vdW-DF predicts that Ti$_3$Ru (P4/mmm, #123) (remark: doubtful: it includes the strain energy of another functional's geometry) has a ΔE (vs. Immm phase) of 42.59 meV per atom.